First-principles data

C2H6 adsorbed on fluorinated bixbyite In2O3(111), with 3.4 bridging F per nm² (coverage 0.56 per nm², intact) was studied in ωB97M-V//r2SCAN+rVV10 (remark: not checked against measurements), where its ΔE<sub>ads</sub> (negative means binding) equals -0.45 eV. Within RPBE-D3//r2SCAN+rVV10, MoF<sub>6</sub> on hydroxylated β-Ga<sub>2</sub>O<sub>3</sub>(010) with 5.8 nm⁻² terminal and 5.8 nm⁻² bridging OH (coverage 0.73 × 10¹⁴ cm⁻², molecular state) (remark: not checked against measurements; at best metastable, as a reacted form is lower in r2SCAN+rVV10; a bond of the surface opens) is found to have a ΔE<sub>ads</sub> (negative means binding) of -0.53 eV. (CH3)2NNH2 adsorbed on Ru(0001) precovered with 3.1 Me-amd per nm² (1.59 nm² cell, Me-amd: N,N'-dimethylacetamidinate) was studied in rev-vdW-DF2 (remark: this method missed its lab check on clean surfaces), where its binding energy to the surface (negative if bound) equals -0.35 eV. Within RPBE//rev-vdW-DF2, Si<sub>2</sub>Cl<sub>6</sub>/NiSi<sub>2</sub>(111) (Si-terminated, Si precoverage 15.6 nm⁻²) (1.15 nm² of surface per periodic cell) (remark: the same calculation in rev-vdW-DF2 missed its lab check on clean surfaces) is found to have a binding energy to the surface (negative if bound) of 0.43 eV and a coverage-induced change in adsorption energy from the clean surface (positive if weaker) of 0.05 eV.